DFT results

AM05 run on Al4P2AsSb in I-4, neutral As-on-Sb antisite, 40-atom cell, from the pure elements (remark: doubtful: it includes the strain energy of another functional's geometry) finished: defect formation enthalpy ΔHf = -0.7 eV
DFT-HSE06 run on trigonal Pb2CdSTe2 in P-3m1, no. 164 finished: calculated widest band gap in the vicinity of the Fermi level = 0.756 eV, calculated energy of the lowest unoccupied state relative to the highest occupied state = 0.756 eV